a Σ17(410) grain boundary in Cu with S for its roomy atom and S for its tight atom; r²SCAN; segregation energy per defect: -1.12 eV; GB excess volume: 1.57 Å; RA: 0.8998 fΩ m²